Simulation summary

Compound & Space group & Case & Method & Remark & Result \\
\hline
trigonal CoIn8 & P31m & neutral vacant In site (next to 2 Co and 8 In), supercell of 27 atoms & DFT-LDA & - & density of states within about 0.4 eV of the Fermi level 0.586 states/eV per atom \\
LaRuPd2Al4 & R-3m & neutral Al-on-Ru antisite, 32-atom cell & HSE06 hybrid DFT & - & density of states within about 0.4 eV of the Fermi level 0.348 states/eV per atom \\
tetragonal Ba2MnZn2As2O2 & I4/mmm & neutral antisite Ba on the Mn sublattice, supercell of 36 atoms & DFT (PBEsol) & - & density of states within about 0.4 eV of the Fermi level 0.198 states/eV per atom; spin polarisation near the Fermi level -40.04 %; net spin moment of the cell 13.4 μB \\
rhombohedral GeSb2Te4 & R-3m & neutral antisite Ge on the Sb sublattice, supercell of 28 atoms & revTPSS & - & density of states within about 0.4 eV of the Fermi level 0.422 states/eV per atom \\
AuAg3 & Pnma & Hg substituting for Au, 1 in 8 & r2SCAN meta-GGA & - & density of states within about 0.4 eV of the Fermi level 0.248 states/eV per atom \\
Ti4AgAl5 & P4/mmm & neutral Al vacancy (site 1 of 3), 40-atom cell & vdW-DF3-opt1 & - & density of states within about 0.4 eV of the Fermi level 0.749 states/eV per atom \\
CaMg8Al4 & C2/m & neutral Mg-on-Al antisite, 26-atom cell & r2SCAN meta-GGA & - & density of states within about 0.4 eV of the Fermi level 0.369 states/eV per atom \\
monoclinic Y8C4Bi & C2/m & - & r2SCAN meta-GGA & - & density of states within about 0.4 eV of the Fermi level 0.679 states/eV per atom \\
cubic Nb12SeS3 & Fm-3 & - & r2SCAN meta-GGA & - & density of states within about 0.4 eV of the Fermi level 0.525 states/eV per atom \\
tetragonal Co3Si & I4/mcm & Ge atom occupying a Si lattice site, 1/8 substitution & r2SCAN meta-GGA & doubtful: the cell isn't fully relaxed & density of states within about 0.4 eV of the Fermi level 0.950 states/eV per atom; spin polarisation near the Fermi level -62.44 %; net spin moment of the cell 25.99 μB; largest spin moment on one atom 1.433 μB \\
cubic TaZn7 & Fm-3m & neutral interstitial O, supercell of 32 atoms & r2SCAN meta-GGA & - & density of states within about 0.4 eV of the Fermi level 0.327 states/eV per atom \\
orthorhombic ZrCoGe & Cmc21 & - & r²SCAN+rVV10 & - & density of states within about 0.4 eV of the Fermi level 0.837 states/eV per atom \\